compound; symmetry; theory; remark; result
PdAl₂; Fm3̄m, No. 225; r²SCAN+SOC + Boltzmann transport; the same calculation in r2SCAN missed its lab check; "electron mean free path at 295 K, as ρλ over the phonon-limited resistivity 12.4 nm; current-weighted electron mean free path at 295 K 13.1 nm"
WC-type tantalum nitride; -; r²SCAN+SOC + Boltzmann transport; the same calculation in r2SCAN missed its lab check; "electron mean free path at 295 K, as ρλ over the phonon-limited resistivity (along a) 157 nm; electron mean free path at 295 K, as ρλ over the phonon-limited resistivity (along c) 218 nm; current-weighted electron mean free path at 295 K (along a) 316 nm; current-weighted electron mean free path at 295 K (along c) 345 nm"
β-LiAg; Pm3̄m, No. 221; r²SCAN+SOC + Boltzmann transport; the same calculation in r2SCAN missed its lab check; "electron mean free path at 295 K, as ρλ over the phonon-limited resistivity 12.8 nm; current-weighted electron mean free path at 295 K 14.2 nm"
Cu3Au-type TaIr₃; -; r²SCAN+SOC + Boltzmann transport; the same calculation in r2SCAN missed its lab check; "electron mean free path at 295 K, as ρλ over the phonon-limited resistivity 15.6 nm; current-weighted electron mean free path at 295 K 18.0 nm"
fluorite-type AuGa₂; -; RPBE + Boltzmann transport; the same calculation in r2SCAN missed its lab check; "electron mean free path at 295 K, as ρλ over the phonon-limited resistivity 8.90 nm; current-weighted electron mean free path at 295 K 9.36 nm"
LiIrAl₂; Fm3̄m, No. 225; RPBE + Boltzmann transport; the same calculation in r2SCAN missed its lab check; "electron mean free path at 295 K, as ρλ over the phonon-limited resistivity 8.36 nm; current-weighted electron mean free path at 295 K 9.64 nm"
SrPd5; P6/mmm; r²SCAN+SOC + Boltzmann transport; the same calculation in r2SCAN missed its lab check; "electron mean free path at 295 K, as ρλ over the phonon-limited resistivity (along a) 5.60 nm; electron mean free path at 295 K, as ρλ over the phonon-limited resistivity (along c) 4.15 nm; current-weighted electron mean free path at 295 K (along a) 6.98 nm; current-weighted electron mean free path at 295 K (along c) 4.79 nm"
dizirconium silicide (Zr₂Si); I4/mcm, No. 140; PBEsol + Boltzmann transport; the same calculation in r2SCAN missed its lab check; "electron mean free path at 295 K, as ρλ over the phonon-limited resistivity (along a) 8.62 nm; electron mean free path at 295 K, as ρλ over the phonon-limited resistivity (along c) 10.1 nm; current-weighted electron mean free path at 295 K (along a) 9.35 nm; current-weighted electron mean free path at 295 K (along c) 11.0 nm"
hexagonal HfRuP; -; PBEsol + Boltzmann transport; "the same calculation in r2SCAN missed its lab check; the phonons aren't converged; the lattice has imaginary phonons at 295 K in one or more functionals; the mean free path is too short for Boltzmann transport to be reliable"; "electron mean free path at 295 K, as ρλ over the phonon-limited resistivity (along a) 0.796 nm; electron mean free path at 295 K, as ρλ over the phonon-limited resistivity (along c) 0.957 nm; current-weighted electron mean free path at 295 K (along a) 0.991 nm; current-weighted electron mean free path at 295 K (along c) 1.21 nm"